At the PBE0-D3(BJ)//ωB97X-D3(BJ) level, the gas-phase ion-pair formation e⁻ + tBuCl → CH3CClCH3⁺ + CH3⁻ + e⁻ (parent molecule: tert-butyl chloride) (remark: not checked against measurements) shows a minimum energy thermochemically required for the reaction at 0 K of 10.80 eV.
According to ωB97M-V//ωB97X-D3(BJ), the gas-phase dissociative electron attachment e⁻ + AsH(NHMe)2 → As(NHMe)2⁻ + H (remark: not checked against measurements) has a minimum energy thermochemically required for the reaction at 0 K of 2.11 eV.
At the ωB97M-V//ωB97X-D3(BJ) level, the gas-phase dissociative ionization e⁻ + SiMeI3 → SiI3⁺ + CH3 + 2 e⁻ (remark: not checked against measurements) shows a minimum energy thermochemically required for the reaction at 0 K of 10.92 eV.
According to r2SCAN-D4//ωB97X-D3(BJ), the gas-phase ion-pair formation e⁻ + BMe(OH2) → B(OH2)⁻ (as loosely held pieces) + CH3⁺ + e⁻ (remark: not checked against measurements) has a minimum energy thermochemically required for the reaction at 0 K of 8.09 eV.
According to r2SCAN-D4//ωB97X-D3(BJ), the gas-phase dissociative electron attachment e⁻ + WCpH → WH + Cp⁻ (remark: not checked against measurements) has a minimum energy thermochemically required for the reaction at 0 K of 2.18 eV.
At the B2GP-PLYP-D3(BJ)//ωB97X-D3(BJ) level, dissociative electron attachment to gas-phase C₃F₆ producing C₂F₃⁻ and CF₃ (parent molecule: hexafluoropropene) (remark: not checked against measurements) shows a minimum energy thermochemically required for the reaction at 0 K of 2.30 eV.
According to B2GP-PLYP-D3(BJ)//ωB97X-D3(BJ), dissociative electron attachment to gas-phase BCl(OH) producing BCl⁻ and OH (remark: not checked against measurements) has a minimum energy thermochemically required for the reaction at 0 K of 4.77 eV.
At the B2GP-PLYP-D3(BJ)//ωB97X-D3(BJ) level, the gas-phase dissociative electron attachment e⁻ + AsMe2(NHMe) → AsMe2⁻ + NHMe (remark: not checked against measurements) shows a minimum energy thermochemically required for the reaction at 0 K of 2.05 eV.